| Compound | Space group | Functional | Formation energy per atom [eV per atom] |
|---|---|---|---|
| Ni6AlB2 | Immm | DFT (r2SCAN) | -0.33 |
| ScNiIrIn | F-43m | DFT (r2SCAN) | -0.58 |
| RbKCuCl4 | P21/m | r2SCAN+rVV10 | -1.64 |
| Ag4O2N2S | Pna21 | DFT (r2SCAN) | -0.03 |
| LiAcIr2Ga2 | P-3m1 | DFT (r2SCAN) | -0.69 |
| Mg3Ni2In | Fd-3m | DFT (r2SCAN) | -0.17 |
| Zr6Co5Cu | Immm | DFT (r2SCAN) | -0.27 |
| BaRhAs2 | Fmm2 | DFT (r2SCAN) | -0.91 |
| Sc2AuAl3 | Pmm2 | DFT (r2SCAN) | -0.63 |
| La3Au7Ga4 | C2/m | DFT (r2SCAN) | -0.71 |
| Rb2Tl3OsO6 | C2/m | DFT (r2SCAN) | -1.17 |
| C8H8O14P2Sn4 | P2_1/c | r2SCAN+rVV10 | -1.11 |
| Au8Ga2Ge | C2/m | DFT (r2SCAN) | -0.03 |
| Cs4HgSb2 | R-3m | r2SCAN+rVV10 | -0.59 |
| HoSF | P4/nmm | DFT (r2SCAN) | -3.37 |
| Cs3ClF6 | Immm | DFT (r2SCAN) | -2.06 |